Q: What does r²SCAN give for CsPtAg in No. 123?
A: The formation enthalpy is 0.56 eV per atom.

Task: estimate the r²SCAN result for Fe3CoAl2 in P-3m1.
Answer: formation enthalpy -0.22 eV per atom

Task: estimate the r²SCAN result for Li7Rh5Cu2B4 in No. 65.
Answer: formation enthalpy -0.34 eV per atom

Q: What does r²SCAN+rVV10 give for TlBaBr3 in No. 62?
A: The formation enthalpy is -1.88 eV per atom.

Q: What does r²SCAN+U give for NiTeF6 in No. 148?
A: The formation enthalpy is -2.16 eV per atom.

Task: estimate the PBE result for RbGd2F7 in No. 12.
Answer: formation enthalpy -3.74 eV per atom

Task: estimate the r²SCAN result for KBiO2 in C2/c.
Answer: formation enthalpy -1.50 eV per atom

Task: estimate the r²SCAN result for Sr5PdSn4 in No. 2.
Answer: formation enthalpy -0.74 eV per atom

Task: estimate the r²SCAN result for Ga2Al4O9 in No. 165.
Answer: formation enthalpy -2.88 eV per atom

Q: What does r²SCAN give for Zr2B in P63/mmc?
A: The formation enthalpy is -0.50 eV per atom.

Task: estimate the PBE result for K3LuCl6 in No. 148.
Answer: formation enthalpy -2.15 eV per atom

Task: estimate the r²SCAN result for CsCuHfSe2S in No. 63.
Answer: formation enthalpy -1.37 eV per atom